First-principles data

Calculations on InAs (indium monoarsenide) with r2SCAN+rVV10 yield an electron density of states mass of 0.014 m_e, an effective density of conduction states at 300 K of 4.2e+16 per cm³, a distance to the next conduction band of 3.99 eV, a hole mass of 0.43 m_e, a hole density of states mass of 1.3 m_e and an effective density of valence states at 300 K of 3.8e+19 per cm³. Experiment gives it a hole mass of 0.4 m_e (averaged).

Calculations on Rb2GaF5 (P4/mmm, no. 123) with r2SCAN meta-GGA yield an electron density of states mass of 0.57 m_e, an effective density of conduction states at 300 K of 1.1e+19 per cm³, a distance to the next conduction band of 2.45 eV, a hole mass of 18 m_e, a hole density of states mass of 16 m_e and an effective density of valence states at 300 K of 1.6e+21 per cm³.

Calculations on Cs4ZnBi2 (C222_1, no. 20) with r2SCAN+rVV10 yield an electron density of states mass of 0.21 m_e, an effective density of conduction states at 300 K of 2.4e+18 per cm³, a distance to the next conduction band of 0.65 eV, a hole mass of 0.69 m_e, a hole density of states mass of 1.1 m_e and an effective density of valence states at 300 K of 2.7e+19 per cm³.

Calculations on RbBe4(BO3)3 (Pnma, no. 62) with r2SCAN meta-GGA yield an electron density of states mass of 0.58 m_e, an effective density of conduction states at 300 K of 1.1e+19 per cm³, a distance to the next conduction band of 0.55 eV, a hole mass of 7.6 m_e, a hole density of states mass of 8.7 m_e and an effective density of valence states at 300 K of 6.5e+20 per cm³.

With r2SCAN+rVV10, we obtain for AlSb (aluminium antimonide) an electron density of states mass of 1.4 m_e, an effective density of conduction states at 300 K of 4.1e+19 per cm³, a distance to the next conduction band of 0.24 eV, a hole mass of 0.38 m_e, a hole density of states mass of 1.4 m_e and an effective density of valence states at 300 K of 4.1e+19 per cm³. In the lab, it shows a hole mass of 0.4 m_e (zincblende, 300 K).

With r2SCAN+U, we obtain for BiVO3 (P21/c) an electron density of states mass of 6.3 m_e, an effective density of conduction states at 300 K of 4e+20 per cm³, a distance to the next conduction band of its spin of 0.00 eV, a hole mass of 2.7 m_e, a hole density of states mass of 2.7 m_e and an effective density of valence states at 300 K of 1.1e+20 per cm³.

With r2SCAN+rVV10, we obtain for C10H16Cl6 (C2/c, no. 15) an electron density of states mass of 2.9 m_e, an effective density of conduction states at 300 K of 1.2e+20 per cm³, a distance to the next conduction band of 0.00 eV, a hole mass of 2.3 m_e, a hole density of states mass of 4.3 m_e and an effective density of valence states at 300 K of 2.2e+20 per cm³.

With r2SCAN meta-GGA, we obtain for Li2Mn3PuS6 (C2/m, no. 12) an electron density of states mass of 5.4 m_e, an effective density of conduction states at 300 K of 3.1e+20 per cm³, a distance to the next conduction band of its spin of 0.19 eV, a hole mass of 1.7 m_e, a hole density of states mass of 5.5 m_e and an effective density of valence states at 300 K of 3.2e+20 per cm³.